Computed values

## tetragonal La2IrNi4Sb3 (space group P-4m2, tetragonal), Sn_{Sb} defect (4-fold site), x_Sn = 8.33%
DFT (r2SCAN) results
cell length a: 4.327 Å
c-axis lattice parameter: 10.29 Å
doped-site bond distance d_avg, averaged over the 4 nearest neighbours: 2.587 Å
per-atom volume change ΔV/V0: 0.049 %

## hexagonal SrHOBr (space group P6_3mc, hexagonal), Cl_{O} defect, sublattice concentration 1/8
DFT (r2SCAN) results
cell length a: 4.256 Å
c-axis lattice parameter: 10.62 Å
mean separation between the doped site and its nearest neighbour (NN): 2.656 Å
per-atom volume change ΔV/V0: 3.305 %

## rhombohedral ordered Hg0.75Zn0.25Se0.5Te0.5 (space group R3m, rhombohedral)
DFT (r2SCAN) results
cell length a: 4.418 Å
c-axis lattice parameter: 43.66 Å
volumetric mass density: 7.291 g cm⁻³
mean NN distance: 2.667 Å
smallest interatomic separation: 2.625 Å

## trigonal KIrS2 (space group P-3m1, trigonal)
hybrid DFT (HSE06) results
cell length a: 3.672 Å
c-axis lattice parameter: 6.930 Å
volumetric mass density: 6.063 g cm⁻³
mean NN distance: 2.590 Å
smallest interatomic separation: 2.402 Å

## MgCu2In (space group P63/mmc), Ag substituting for Cu, 1 in 12
DFT (r2SCAN) results
cell length a: 4.382 Å
c-axis lattice parameter: 8.085 Å
doped-site bond distance d_avg, averaged over the 11 nearest neighbours: 2.827 Å
per-atom volume change ΔV/V0: 1.865 %

## monoclinic ordered CaHf0.5Zr0.5Sb2 (space group P2/m, monoclinic)
DFT (r2SCAN) results
cell length a: 7.310 Å
cell length b: 4.216 Å
c-axis lattice parameter: 7.698 Å

## Sc2Ir2O7 (space group Fd-3m), V substituting for Ir, 1 in 8
DFT (r2SCAN) results
cell length a: 9.833 Å
doped-site bond distance d_avg, averaged over the 6 nearest neighbours: 1.879 Å
per-atom volume change ΔV/V0: -0.605 %

## cubic V6FeIr (space group Pm-3, cubic)
DFT (r2SCAN) results
cell length a: 4.691 Å
volumetric mass density: 8.909 g cm⁻³
mean NN distance: 2.379 Å
average distance d_avg from V to the 14 nearest atoms: 2.726 Å

## Ta2GeO6 (space group Cc), Se substituting for O (site 4 of 6), 1 in 24
hybrid DFT (HSE06) results
cell length a: 17.29 Å
cell length b: 4.962 Å
c-axis lattice parameter: 5.645 Å
doped-site bond distance d_avg, averaged over the 3 nearest neighbours: 2.469 Å
per-atom volume change ΔV/V0: 5.976 %

## tetragonal Pt8Pd (space group I4/mmm, tetragonal)
DFT (r2SCAN) results
cell length a: 8.345 Å
c-axis lattice parameter: 3.937 Å
volumetric mass density: 20.19 g cm⁻³
mean NN distance: 2.776 Å
smallest interatomic separation: 2.776 Å

## AlB2-type TaB2 (space group P6/mmm), Ti substituting for Ta, 1 in 8
DFT (r2SCAN) results
cell length a: 3.084 Å
c-axis lattice parameter: 3.292 Å
doped-site bond distance d_avg, averaged over the 12 nearest neighbours: 2.408 Å
per-atom volume change ΔV/V0: -0.816 %

## alpha-Mg2C3, Y_{Mg} defect, sublattice concentration 1/16
DFT (r2SCAN) results
cell length a: 5.281 Å
cell length b: 6.438 Å
c-axis lattice parameter: 3.737 Å
doped-site bond distance d_avg, averaged over the 5 nearest neighbours: 2.421 Å
per-atom volume change ΔV/V0: 1.851 %

## cubic VAl12 (space group Im-3, cubic)
DFT (r2SCAN) results
cell length a: 7.523 Å
volumetric mass density: 2.923 g cm⁻³
mean NN distance: 2.681 Å
smallest interatomic separation: 2.681 Å

## orthorhombic CaYCuTe3 (space group Cmcm, orthorhombic), Zr_{Y} defect, sublattice concentration 1/6
DFT (r2SCAN) results
cell length a: 4.226 Å
cell length b: 14.27 Å
c-axis lattice parameter: 11.28 Å
doped-site bond distance d_avg, averaged over the 6 nearest neighbours: 2.972 Å
per-atom volume change ΔV/V0: -1.242 %

## tetragonal AgGa2Se4 (space group I-4, tetragonal)
DFT-PBEsol results
cell length a: 5.561 Å
c-axis lattice parameter: 10.87 Å

## WNiSi, slab cut parallel to the (001) plane, with a thickness of about 10 Å, orientation given in the ordered crystal's own axes
DFT-PBEsol results
cell length a: 3.603 Å
cell length b: 5.991 Å
mean NN distance: 2.346 Å
thickness between the outermost atoms: 9.223 Å